crystal; space group; case; functional; remark; result
CrO6SbSn; P42nm; -; Boltzmann equation in the hybrid HSE06; without scattering by spins; "κL,max/κL,min at 300 K (HSE06, BTE) 1.25; smallest eigenvalue of κ_lat (HSE06, phonon BTE, T = 300 K) 32.29 W/(m K); HSE06 lattice thermal conductivity κ_lat at 300 K, averaged over x, y and z 34.97 W/(m K)"
GaMo4Se4Te4; F-43m; -; r2SCAN meta-GGA; -; ΔEf -0.5 eV per atom
TeV3; Pm-3n; -; r2SCAN meta-GGA; -; "spectral width of the hyperbolic region 0.00 eV; chroma C* 1; lightness L* 84.2; color coordinate a* 1; CIE 1976 colour parameter b* 0.0; smallest principal plasma frequency ħω_p 3.78 eV"
Sr2CdWO6; P21/c; (10-1) surface; r2SCAN meta-GGA; perhaps lowered by a distortion; surface energy 1.0 J m-2
Ba2Bi3Sr3; P63/mcm; -; r2SCAN meta-GGA; -; "mass density 5.79 g/cc; energy above the convex hull of competing phases 17 meV per atom; crystal binding energy relative to isolated atoms 3.13 eV per atom; Fermi-level density of states 0.13 per eV per atom"
chalcopyrite magnesium germanium diarsenide; -; -; an optimally tuned hybrid (PBE-based); -; "tuned short-range exact-exchange mixing parameter 26.4 %; spread of the Wannier function used for tuning 3.17 Å²"
NbSbTi2 (110); P4/mmm; -; r2SCAN meta-GGA; -; surface energy 1.4 J m-2
C2GaZr4; Cmcm; -; r2SCAN meta-GGA; -; volume 16 Å³/atom
KNa2AgO2; Pnnm; -; r2SCAN meta-GGA; -; calculated E_gap 2.2 eV
InMg2N4P; Pc; -; HSE06+D3; -; "calculated minimum direct band gap 3.98 eV; mass density 4.48 g/cc; energy above the convex hull of competing phases 17 meV per atom"
B2CrTa2; P4/mbm; -; r2SCAN, for the best-conducting or the mean polarisation; above a zero of ε1 at 0.33 eV that is too damped to count; lowest plasmon energy ħω_p (highest-conductivity or averaged polarization) 23.59 eV
Cu3AsSe3S; Cm; -; HSE06 hybrid DFT; -; volume 21 Å³/atom
Cd2Hg (100); I4/mmm; -; r2SCAN meta-GGA; -; electron work function 4.0 eV
Sr2In2S5; P-3m1; -; r2SCAN+rVV10; -; K0 43 GPa
Ba2Ni5Si4; C2/m; -; r2SCAN meta-GGA; -; ΔEf -0.6 eV per atom
RhW (100); Pmma; -; DFT (PBEsol); -; surface energy 2.8 J m-2